Calculated properties

bare Ru(0001), C atom (in C6H5S; bonded to H and 2 C, and to Ru of the surface; C-C 1.43 to 1.44 Å, C-surface Ru 2.55 Å; one of 2 alike) of reacted PhSH (split into C6H5S (on Ru) and H (on Ru)), coverage 0.99 per nm² by RPBE ΔSCF on r2SCAN+rVV10 geometries (remark: not checked against measurements; other products may be lower) -> core-level C 1s binding-energy shift (relative to C bonded to H and 2 C in gaseous PhSH, a weighted mean over 3 such atoms, after adding the adsorbate-free surface's work function) -0.73 eV
amorphous InGaZnO4 slab bearing 6.9 OH per square nanometer of surface, band of the O-H stretch of hydrogen-bonded OH bonded to Hf and In (one mode per cell) at the reacting site before the step O-HfCl3* + H2O → O-HfCl2(OH)* + HCl (earlier: HfCl4 binds at O-H and loses Cl as HCl), lateral cell size 1.2 nm² by PBEsol (remark: such values missed their lab check in r2SCAN+rVV10; one small patch, and a learned potential made the glass; other bonds also changed, which the equation doesn't show) -> harmonic vibrational frequency 1983 cm^-1
anatase TiO2 (I41/amd) with H on 3.12% of the O sites (1.8×10²¹ cm⁻³), periodic array of neutral dopants, at the undoped r2SCAN lattice, no spin-orbit coupling by LAK on r2SCAN geometries (remark: the same calculation in HSE06 missed its lab check) -> theoretical shift in band-gap energy when the undoped host is given as many electrons, balanced by a uniform positive background charge 0.086 eV, electron optical effective mass (undoped host, same electron concentration, jellium background) 1.14 m₀, bare plasma energy of the jellium-doped host at the same electron density 1.49 eV
ferroelectric Pca2_1 Hf0.5Zr0.5O2(001) film sandwiched between N-terminated TiN(111) electrodes under short-circuit conditions, 8 cation planes thick, ordered alloy, rock-salt TiN strained to fit the film, abrupt single-domain model, polarization counted from cubic fluorite, with 1 O removed for each outermost cation at its top interface, polarized toward the top interface by PBEsol on r2SCAN+rVV10 geometries (remark: the same calculation in HSE06 missed its lab check; an electrode reconstructed) -> n-type Schottky barrier with polarisation pointing away from the interface 1.28 eV, φ_Bn at the interface where P points from the film into the electrode 0.50 eV, hole barrier height for polarization directed away from the interface 2.71 eV, depth of the valence-band maximum below the electrode Fermi level (P toward the interface) 3.50 eV
thermal atomic layer deposition of MoSi2 from MoO2Br2 followed by Si2H6 on the Mo/Si-terminated (110) surface of tetragonal MoSi2, doses: 10 Pa for 2 s then 100 Pa for 10 s, with 5 s purges by a mean-field microkinetic model on RPBE//rev-vdW-DF2 (worse than guessing on published processes) (remark: this model missed its lab check; some by-products' volatility is assumed; no growth of MoSi2, with solid SiO2 favoured; that may be false, as this functional puts deposition too far uphill; not yet steady) -> net Mo growth per cycle at 200 °C 0.036 atoms/nm², net Si growth per cycle at 200 °C 0.071 atoms/nm²
Ge(110) surface with Cl termination, neutral Se atom on Ge's site, 1.36 nm² slab cell by r2SCAN+rVV10 (remark: includes the strain of a crowded layer) -> average selenium–host bond length in the first atomic layer of the surface 2.56 Å, d̄_Se-host, fourth atomic layer 2.62 Å, d_avg of the Se–host bonds with Se in atomic layer 6 2.62 Å, average Se–host bond length in the top atomic layer with the site's Cl removed 2.49 Å
bare Mo(110), band of the antisymmetric C-H stretch of CH3 bonded to Al and Mo (one mode per cell) at the reacting site after the step AlHMe2 → AlMe2* + H*, 1.1 nm² cell by rev-vdW-DF2 (remark: such values missed their lab check in r2SCAN+rVV10; the product may have lower forms) -> harmonic vibrational frequency 3002 cm^-1
dissociative electron attachment to gas-phase WF5(NiPr2) yielding F⁻ and WF4(NiPr2) by r2SCAN-D4//ωB97X-D3(BJ) (remark: not checked against measurements) -> 0 K thermochemical threshold energy 1.50 eV
Si(110) with adsorbed H covering the rest of the surface, gain peak (mostly the symmetric Ge-H stretch of GeH3 bonded to Ge) in the infrared difference spectrum (after less before, reacting groups only, field normal to the surface, 20 cm-1 line width) of the step GeH4(g) → GeH3* + H* (at two bonded surface atoms (bare Ge and bare Ge)), lateral cell size 1.3 nm² by r2SCAN+rVV10 (remark: not checked against measurements; the product may have lower forms) -> gain in integrated IR intensity per cell, taken as that of one line of matching height 42 km/mol
ZrCl4 on α-cristobalite SiO2 (101) with 4.9 Cl per square nanometre, intact molecule, surface coverage 0.61 nm^-2 by r2SCAN+rVV10 -> Bader net charge on the adsorbed molecule or its fragments -0.01 e, change in vacuum level on adsorption 0.27 eV
aqueous oxidation of the Si-Si bond of SiH2(SiH3)-SiH3 (a silicon cluster model) by H2O2 with H3O⁺, 1 mol dm⁻³ preassociated etchant, 3 further water molecules treated explicitly, oxidation in one elementary step by LC-ωPBE-D3(BJ)/SMD//B3LYP-D4 (remark: this method missed its lab check) -> maximum Gibbs energy rise from the reactants or any minimum to a later transition state at 25 °C 145.0 kJ/mol, log10(k_Eyring/s⁻¹) per bond at 25 °C with 1 mol/L pre-associated etchant -12.6
C2H4* + O* → CH2CH* + OH* step on the (100) surface of Rh by r2SCAN+rVV10//rev-vdW-DF2 (remark: not checked against measurements) -> energy change of the surface reaction, each species adsorbed on its own -0.29 eV